{"compound": "RuH2(PF3)3 on Al-terminated RuAl(100)", "method": "rev-vdW-DF2", "shortest bond from adsorbate Ru to surface Al [Å]": 2.69, "shortest bond from adsorbate H to surface Al [Å]": 1.86, "longest Ru-P bond length within the adsorbate [Å]": 2.25, "longest F-P bond length within the adsorbate [Å]": 1.61, "Ru-H bond length within the adsorbate [Å]": 1.76}